When AuBaP (No. 194) is calculated with r²SCAN+rVV10, the field gradient Vzz (Au) is 56.5 ×10²¹ V/m² and the field gradient's asymmetry (Au) is 0.00.
We ran HSE06 hybrid DFT on Al on Si's site next to B on Si's site in diamond cubic Si (Fd-3m) and found that its binding energy (positive if they attract) (Al_Si(-1) + B_Si(-1) + h⁺ → Al_Si–B_Si(-1)) is 0.16 eV and its binding energy (positive if they attract) (Al_Si(-1) + B_Si(-1) → Al_Si–B_Si(-2)) is -0.27 eV.
When Y3Mg2AgAu2In (Amm2) is calculated with r2SCAN meta-GGA, the field gradient Vzz (Au) is 20.7 ×10²¹ V/m², the field gradient's asymmetry (Au) is 0.17, the quadrupole coupling size (Au) is 273 MHz and the highest NQR line (Au) is 137 MHz.
We ran r2SCAN meta-GGA on Hf2PtGa2 (P4/mbm) and found that its field gradient Vzz (Pt) is -8.32 ×10²¹ V/m² and its field gradient's asymmetry (Pt) is 0.00.
When RhMnBa₂O₆ (No. 225) is calculated with r2SCAN meta-GGA, the spin wave stiffness is 476 meV Å² and the exchange stiffness is 8.0 pJ/m.
We ran r2SCAN meta-GGA on ZnMgYCa (No. 99) and found that its quadrupole coupling size (Zn) is 0.613 MHz and its highest NQR line (Zn) is 0.184 MHz.
When PdSrSbO₆ (No. 149) is calculated with r2SCAN meta-GGA, the spin wave stiffness is 388 meV Å² and the exchange stiffness is 1.2 pJ/m.
We ran r2SCAN meta-GGA on Y3IrPt2Sn3 (P-62m) and found that its field gradient Vzz (Pt) is 39.5 ×10²¹ V/m² and its field gradient's asymmetry (Pt) is 0.00.